(0001)-cut slab of B4 (wurtzite, P63mc) AlN with 7 cationic layers and vacuum on both sides, p(2×2), +P face capped with 3 OH⁻ and −P face with 3 H⁺, 1 Sc on Al sites per 33 Å², dopants in the top cation layer of the +P face by r²SCAN on r²SCAN+rVV10 geometries (remark: not checked against measurements; includes a lasting rearrangement of the host; sensitive to the arrangement of H) => Δ[E_vac(+P face) − E_vac(−P face)] on doping 0.05 eV
hydroxylated (001) surface of anatase TiO₂, bearing 4.7 terminal OH groups per square nanometre, reaction (O)2Ti(NMe2)2* + H2O → (O)2Ti(NMe2)(OH)* + HNMe2 (co-reactant's ligand exchange; following O-H* + Ti(NMe2)4 → O-Ti(NMe2)3* + HNMe2 and then O-H* + O-Ti(NMe2)3* → (O)2Ti(NMe2)2* + HNMe2; the grafted Ti is bonded to two O of the surface), lateral cell area of 1.28 nm² by r²SCAN+rVV10 (remark: not checked against measurements; other bonds change too; the starting fragment isn't quite the equation's) => adsorption energy prior to reaction, negative for binding -1.03 eV
freestanding (001)-oriented film of GeO₂ in the α-PbO₂ structure (Pbcn, 6 cation layers thick), hkl for a 4.3 × 5.3 × 4.8 Å cell, 2×1 in-plane cell, +2 H₂O per face per 46 Å² by PBEsol on r²SCAN+rVV10 geometries (remark: not checked against measurements) => E_rel (refs. bulk P42/mnm rutile and free H₂O, 0 K) 172.4 meV per cation, ΔE_bulk of the parent crystal vs. rutile (P42/mnm) 98.0 meV per cation
m-hafnia, substitutional Y impurity at the Hf site, q = -1 by HSE06 (partly with r²SCAN force constants) + T-matrix (remark: not checked against measurements; the defect's scattering is probably a little low; a charged defect's resonance can depend on the cell's size; the host's anharmonic force constants fit less well than usual) => lowest resonant phonon-scattering frequency, sharp or broad, from the scattering phase shifts 8.0 THz
supported Co_6 cluster on bare RuAl(110), most stable configuration found, no reaction with the surface by r²SCAN+rVV10 (remark: this method missed its lab check; the program warned about an electronic state; the slab's magnetism may be an artefact; a cluster changed between flat and heaped in this method; the reference is hcp Co, though this method puts fcc lower) => excess energy per atom relative to the bulk metal 0.52 eV
interstitial oxygen near the interface between amorphous Al₂O₃ and the underlying amorphous InGa₃Zn₂O₈, 4.4 Å inward from interface 1 in amorphous InGa₃Zn₂O₈, bonded to 1 In + 2 O at q = +2 and to 1 Ga + 1 In + 1 Zn at q = -2 by DFT (r2SCAN) (remark: one site in one model; shallow levels aren't counted; the defect moves or rebonds away from this site; its depth differs with its charge) => equilibrium charge state for EF = E_VBM of a-InGa₃Zn₂O₈ 2 e, q(EF = E_CBM), a-InGa₃Zn₂O₈ -2 e
Ge(100)-(2×1), with one H on each dimer atom, etch step (*Ge)2GeBr2 + Br(g) → (*Ge)GeBr3 + *Ge• (Br• breaking the Ge-Ge back bond; once the site has reacted with 1 HBr), 1.28 nm² cell by r²SCAN+rVV10 (remark: the path was followed in a higher electronic state) => d(Ge–Br) of the new bond in the product 2.34 Å
bare AlN(10-10), Cl atom (bonded to N of the surface) of reacted Cl2 (split into Cl (on Al) and Cl (on N)), coverage 1.08 per nm² by r²SCAN on r²SCAN+rVV10 geometries (remark: other products may be lower) => net Bader charge of the chlorine atom in the ground state -0.15 e